Computed values

According to r2SCAN, the (111) surface plane of LiRuIn2 (Fm-3m) (top layer half a plane of Li, then In) has a surface energy per unit area of 0.94 J/m^2.